Calculated properties

Formula & System & Method & Remark & Result \\
\hline
a-InGaZnO (In:Ga:Zn = 1:4:1) & Ga atom (neighbours O at 1.81, 1.85, 1.86 and 1.89 Å; nearest metal In at 2.94 Å; 2.14 Å from the defect) at an O vacancy (charge +2; the missing O was bonded to 2 Ga and 1 Zn; nearest metals Ga at 2.1 Å, Ga at 2.4 Å, Ga at 2.8 Å, Ga at 3.0 Å and Zn at 3.2 Å) & HSE06 on r2SCAN geometries & such values missed their lab check; a learned potential made the glass & quadrupole coupling C_Q of ⁷¹Ga 5.7 MHz; field-gradient asymmetry η 0.17 \\
amorphous oxide of In and Ga in the atomic ratio 1:2 & Ga atom (with a share of the trapped electrons; neighbours O at 1.87, 1.89 and 1.91 Å; nearest metal In at 2.67 Å; 1.78 Å from the defect) at an O vacancy (charge 0; the missing O was bonded to 1 In and 2 Ga; nearest metals In at 1.7 Å, Ga at 1.8 Å, Ga at 2.8 Å, Ga at 3.1 Å and In at 3.3 Å) & LAK on r2SCAN geometries & such values missed their lab check; a learned potential made the glass; includes a lasting rearrangement of the glass & quadrupole coupling C_Q of ⁷¹Ga -17.6 MHz; field-gradient asymmetry η 0.79 \\
amorphous oxide of Ga and Zn in the atomic ratio 5:1 & Ga atom (bonded to 4 O at 1.83 to 1.87 Å) (the highest in coupling of 3 such), quenched sample no. 7, free of defects & LAK on r2SCAN geometries & such values missed their lab check; a learned potential made the glass & quadrupole coupling C_Q of ⁷¹Ga 6.7 MHz \\
Ga$_{2}$O$_{3}$ with an amorphous structure & Ga atom (bonded to 4 O; 2.92 Å from the defect) at interstitial H (charge -1; as H on metal; nearest metals Ga at 1.5 Å, Ga at 2.2 Å, Ga at 2.7 Å, Ga at 2.8 Å and Ga at 2.9 Å) & LAK on r2SCAN geometries & such values missed their lab check; a learned potential made the glass; usually not the lowest form at this charge & quadrupole coupling C_Q of ⁷¹Ga 38.7 MHz \\
amorphous In-Ga-Zn oxide (In:Ga:Zn = 2:3:1) & Ga atom (bonded to 5 O at 1.84 to 2.11 Å), defect-free, quenched sample 5 & r2SCAN with semicore states & such values missed their lab check; a learned potential made the glass; the sign means little, as η is near 1 & quadrupole coupling C_Q of ⁷¹Ga -6.7 MHz \\
a-InGaZnO (In:Ga:Zn = 2:1:3) & Ga atom (bonded to 4 O; 3.79 Å from the defect) at interstitial H (charge -1; as H on metal; nearest metals In at 1.9 Å, In at 2.0 Å, In at 3.0 Å, Zn at 3.5 Å and Zn at 3.6 Å) & DFT-r2SCAN & such values missed their lab check; a learned potential made the glass; usually not the lowest form at this charge; includes a lasting rearrangement of the glass & quadrupole coupling C_Q of ⁷¹Ga 11.5 MHz; field-gradient asymmetry η 0.46 \\
amorphous oxide of Ga and Zn in the atomic ratio 2:1 & Ga atom (bonded to 4 O; 3.96 Å from the defect) at an O vacancy (charge 0; the missing O was bonded to 3 Ga; nearest metals Ga at 1.4 Å, Ga at 1.9 Å, Ga at 2.7 Å, Zn at 3.2 Å and Ga at 3.5 Å) & DFT-r2SCAN & such values missed their lab check; a learned potential made the glass & quadrupole coupling C_Q of ⁷¹Ga 14.3 MHz; field-gradient asymmetry η 0.48 \\
amorphous oxide of In and Ga in the atomic ratio 1:5 & Ga atom (bonded to 4 O at 1.80 to 1.86 Å), quenched sample no. 3, free of defects & r2SCAN with semicore states & such values missed their lab check; a learned potential made the glass & quadrupole coupling C_Q of ⁷¹Ga 11.5 MHz \\